{"compound": "amorphous In-Zn oxide (In:Zn = 1:3)", "system": "H that isn't a hydroxyl's at an O vacancy holding two H (charge +1; with a neutral H atom or a hole on O)", "method": "LAK on r2SCAN geometries", "remark": "a learned potential made the glass; such forms are almost never the stable ones; some sites aren't minima in HSE06; some sites ionize in HSE06", "A_iso(¹H) (avg. of 8 sites) [MHz]": 292, "lowest isotropic hyperfine constant of ¹H across 8 sites [MHz]": 7, "highest isotropic hyperfine constant a_iso of ¹H across 8 sites [MHz]": 649, "1σ width of the distribution of ¹H isotropic hyperfine couplings over 8 sites [MHz]": 232}
{"compound": "gas-phase electron-impact dissociative ionization GeH3 + e⁻ → GeH2⁺ (weakly bound complex) + H + 2e⁻", "method": "ωB97M-V//ωB97X-D3(BJ)", "remark": "not checked against measurements", "thermochemical reaction threshold ΔE(0 K) [eV]": 11.10}
{"compound": "a-InGaZnO4 obtained at a quenching rate of 270 K ps⁻¹", "system": "In atom (bonded to 5 O; to 6 O without the defect; 2.35 Å from the defect) at an O vacancy holding one H (charge +1; as H on metal; the missing O was bonded to 2 In and 1 Zn; nearest metals Zn at 1.9 Å, In at 2.1 Å, In at 2.3 Å, Ga at 3.2 Å and Ga at 3.3 Å)", "method": "LAK on r2SCAN geometries", "remark": "such values missed their lab check, which had only other elements; a learned potential made the glass", "QCC C_Q for In-115 [MHz]": 221}
{"compound": "Cl-terminated Si(111) (one Cl per top-layer Si atom)", "system": "surface Si atom (bonded to Cl and 3 Si; 2.1 Å below the surface's top heavy atom; one of 9 alike)", "method": "PBEsol ΔSCF on r2SCAN+rVV10 geometries", "vacuum-referenced Si 2p3/2 core-level binding energy calibrated against one experimental peak [eV]": 105.85, "silicon 2p3/2 core-electron binding energy shift (ΔCEBE) from the same level in the substrate [eV]": 0.71}
{"compound": "dissociation step *CHC(O)O → *CO2 + *CH on the (10-11) facet of Ru", "method": "harmonic transition-state theory on rev-vdW-DF2", "remark": "this method missed its lab check on barriers", "log10 k_fwd (s⁻¹) at 200 °C": 7.6, "log10 k_fwd (s⁻¹) at 300 °C": 8.5, "log10 k_fwd (s⁻¹) at 400 °C": 9.2, "lg(k_rev/s⁻¹) at 300 °C, site-normalised, unit coverages": -0.8}
{"compound": "substitution of C3H4N2 for H2O in aqueous [Zn(C3H4N2)(H2O)5]²⁺ to form [Zn(C3H4N2)2(H2O)4]²⁺", "system": "ligand, in any protonation state: pyrazole", "method": "ωB97M-V/SMD//B3LYP-D4 with no outer waters", "remark": "this method missed its lab check; the method's mean absolute error on like measurements is 8.1 log units", "base-10 logarithm of the binding constant K at 25 °C": 1.5, "standard Gibbs energy of reaction (ΔrG°) at 25 °C [kJ/mol]": -8.6}
{"compound": "Nb", "space_group": "Im-3m, cubic", "system": "freestanding 0.5 nm thick membrane with (100) surface orientation, made, 3-layer slab", "method": "PBEsol on rescaled r2SCAN geometries", "remark": "this method missed its lab check on elements' work functions", "electron work function [eV]": 3.76}
{"compound": "near-interfacial H_i defect in an a-SiO2/a-InGaZnO4 stack", "system": "amorphous SiO2 layer, 4.1 Å away from interface 2, bonded to 1 oxygen when the charge is +1 and to 1 silicon when it is -1", "method": "HSE06 hybrid DFT", "remark": "one site in one model; one charge is only metastable; not converged with the cell's size; this method missed its lab check", "+1/-1 trap level above the valence band edge of amorphous InGaZnO4 [eV]": 3.56, "thermodynamic transition level (+1/-1), energy below the conduction band minimum of amorphous InGaZnO4 [eV]": -0.94, "+1/-1 trap level above the valence band edge of amorphous SiO2 [eV]": 4.44, "thermodynamic transition level (+1/-1), energy below the conduction band minimum of amorphous SiO2 [eV]": 3.03}
{"compound": "CH3CH(C)NCHCNCCH2* → CH3CH(C)NCHCNCCH* + H* on Ni(111)", "method": "rev-vdW-DF2", "remark": "close to its periodic image, so may depend on the cell's size", "C-H bond length in the transition state (breaking bond) [Å]": 1.65, "absolute value of the transition-state imaginary frequency, frozen slab [cm⁻¹]": 908, "net QTAIM charge on the adsorbate in the transition state [e]": -1.12, "ZPE difference between transition state and initial state [eV]": -0.13}
{"compound": "amorphous HfO2 with 6.7 OH per nm², then modified (OH replaced by F: 0.8 per nm²)", "system": "recoil ejection of HfF from the surface, 15.4 eV of recoil energy imparted along the outward normal to the entire HfF moiety, attached via 6 Hf–O bonds with its Hf lying 1.67 Å beneath the topmost atom, 1.19 nm² simulation cell, 0 K, single run", "method": "r2SCAN molecular dynamics", "remark": "may be off, as the trajectory didn't conserve energy well; the fragment may still share charge with the slab where its flight was stopped; a learned potential made the glass", "vertical displacement of HfF at 137.63 fs [Å]": 3.50, "vertical displacement of HfF at 170.62 fs [Å]": 4.00, "vertical displacement of HfF at 200.13 fs [Å]": 4.51, "vertical displacement of HfF at 228.26 fs [Å]": 5.02, "vertical displacement of HfF at 258.12 fs [Å]": 5.50}
{"compound": "the gas-phase reaction MoO2Cl2 + H2O → MoO2Cl(OH) + HCl", "method": "transition-state theory on PBE0-D3(BJ)", "remark": "not checked against measurements; the barrier from the reactants' complex may be much higher", "log10 of the pseudo-first-order rate constant in s⁻¹ at 100 Pa of co-reactant and 200 °C": -2.5, "log10 of the pseudo-first-order rate constant in s⁻¹ at 100 Pa of co-reactant and 300 °C": -1.5, "log10 of the pseudo-first-order rate constant in s⁻¹ at 100 Pa of co-reactant and 400 °C": -0.9}
{"compound": "two layers of pseudomorphic Mo on Ta(110)", "method": "r2SCAN+rVV10", "remark": "the added element's arrangement is assumed", "d-band centroid of outermost-layer Mo measured from the Fermi level [eV]": -0.05}
{"compound": "surface reaction cyclo[CH(SiI3)CHCHCHCH]* → (C5H5)* + SiI3* over the Si-terminated (10-12) plane of NbSi2", "method": "rev-vdW-DF2", "Si-C bond length in the transition state (breaking bond) [Å]": 2.29, "absolute value of the transition-state imaginary frequency, frozen slab [cm⁻¹]": 125, "net QTAIM charge on the adsorbate in the transition state [e]": -0.89, "ZPE difference between transition state and initial state [eV]": -0.05}
{"compound": "hydrolytic scission of the Si–N linkage of SiF3-N(SiH3)2, a molecular model of silicon nitride, facilitated by 1,2-diaminoethane in aqueous medium", "system": "plus 3 explicit H2O, etchant conc. 1 M, proceeding associatively on a path other than the lowest found", "method": "ωB97M-V/SMD//B3LYP-D4", "remark": "this method missed its lab check; ωB97M-V's Si-N barriers are far below those from measured etch rates", "Gibbs free energy barrier at 25 °C (largest rise from the reactants or any preceding minimum) [kJ/mol]": 46.9}
{"compound": "the aqueous cleavage of the Ga-N bond of Ga(OH)2(H2O)-NHGa(OH)2(H2O) (a cluster model of GaN) by H2O2 (keeping its O-O bond)", "system": "3 further explicit waters, etchant at 1 mol/L, a path on which the metal first binds the new group", "method": "LC-ωPBE-D3(BJ)/SMD//B3LYP-D4", "remark": "this method missed its lab check; includes the metal's uptake of water; the metal may hold too few waters; forms with a further bridge, which can be much lower, were left out", "G_rel of the reactant complex (RC) at 25 °C, with the infinitely separated reactants set to zero [kJ/mol]": -5.1, "ΔG‡(TS1) vs. separated reactants (Ga–O formation + H transfer, 25 °C) [kJ/mol]": 34.9, "relative Gibbs energy ΔG of the intermediate (bond uncleaved, incoming non-water group bound to the metal, 25 °C, separated reactants as zero) [kJ/mol]": 0.2, "G(TS2) − G(separated reactants) for the Ga–N bond-breaking step at 25 °C [kJ/mol]": 72.9, "ΔG of the product complex vs. separated reactants (25 °C) [kJ/mol]": -9.1}
{"compound": "pseudomorphic osmium on molybdenum (110)", "method": "RPBE", "remark": "the same calculation in r2SCAN+rVV10 missed its lab check on wetting", "energy per atom to add ML 1, referenced to strain-free bulk metal (negative if wetting) [eV]": 0.23, "energy cost per atom of growing monolayer 2 from strain-free bulk metal [eV]": 0.57, "energy cost per atom of growing monolayer 3 from strain-free bulk metal [eV]": 0.40, "Δγ for the first monolayer, bulk-metal reference [J m⁻²]": 0.52, "first-layer binding energy per atom with respect to isolated gas-phase atoms (positive if bound) [eV]": 7.36, "burial energy per atom of the first monolayer, below the substrate's top layer [eV]": 0.33}
{"compound": "H⁺ fragment ion production via e⁻ + AcOH → OAc + H⁺ + 2e⁻ in the gas phase", "system": "parent molecule: acetic acid", "method": "B2GP-PLYP-D3(BJ)//ωB97X-D3(BJ)", "remark": "this method's mean absolute error is over its lab check's limit", "thermochemical reaction threshold ΔE(0 K) [eV]": 18.10}
{"compound": "molybdenum (110) surface with a half-monolayer (2×1) oxygen overlayer in threefold hollow sites, after adsorption of 7.2 chlorine atoms per square nanometer", "system": "removal of one surface atom as Mo(g), simulation cell with a 1.12 nm² cross-section parallel to the surface", "method": "RPBE//r2SCAN+rVV10", "remark": "not checked against measurements; a rebuilt layer, which a real surface needn't reach; an upper bound", "energy cost of removal at the easiest site found, with any ligands abstracted from the surface [eV]": 5.77}
{"compound": "gas-phase reaction GeH3(iPr) → GeH3 + iPr", "method": "a collision-limit estimate on ωB97M(2)//PBE0-D3(BJ)", "remark": "not checked against measurements", "upper bound on log10(k∞/s⁻¹) at 200 °C": -14.7, "upper bound on log10(k∞/s⁻¹) at 300 °C": -8.8, "upper bound on log10(k∞/s⁻¹) at 400 °C": -4.7}
{"compound": "gaseous SiMe(NH2)2⁻", "system": "singlet, anion of: diamido(methyl)silicon", "method": "ωB97X-D3(BJ)", "zero-point energy [eV]": 2.375}
{"compound": "beta-MoB", "space_group": "Cmcm", "system": "r2SCAN structure, axes c < a < b", "method": "HSE06 + Boltzmann transport with a constant mean free path", "remark": "the same calculation in r2SCAN missed its lab check", "single-band carrier concentration at 295 K from the absolute value of the mean RH [×10²² cm⁻³]": 8.59, "ratio of Hall mobility to mean free path (in nm) at 295 K [cm² V⁻¹ s⁻¹]": 0.973}
{"compound": "CH3C(CH)CH2* fragmentation step giving CH3CCH2* + CH* on a TiN(100) slab with an N/Ti mixed termination", "method": "rev-vdW-DF2", "remark": "this method missed its lab check", "activation barrier relative to the adsorbed reactant [eV]": 1.63}
{"compound": "the gas-phase dissociative electron attachment e⁻ + TeOF4 → TeOF3 + F⁻", "method": "r2SCAN-D4//ωB97X-D3(BJ)", "remark": "not checked against measurements", "thermochemical reaction threshold ΔE(0 K) [eV]": -0.15}
{"compound": "single Mo atom on unsupported graphene with a six-carbon pore, one hexagon in size, whose 6 pore-edge atoms are substituted by O", "system": "transition state for permeation through the layer", "method": "r2SCAN+rVV10", "remark": "the spin state depends on the k-mesh", "Hirshfeld spin population of Mo, N↑ − N↓ [Bohr magnetons]": 5.14, "total magnetization [Bohr magnetons]": 5.73}